Q: What does r2SCAN give for cesium hexafluoroiodate(V) (R-3m) (remark: doubtful: two programs disagree under PBEsol)?
A: The photon energy at which the absorption coefficient reaches 10 μm⁻¹ is 4.320 eV, the 193 nm refractive index is 1.623 and the k (193 nm) is 0.000.

Q: What does SG4 give for Sr3GeO (Pnma) (at 6 GPa) (remark: doubtful)?
A: The photon energy at which the absorption coefficient reaches 10 μm⁻¹ is 0.589 eV and the k (589 nm) is 2.004.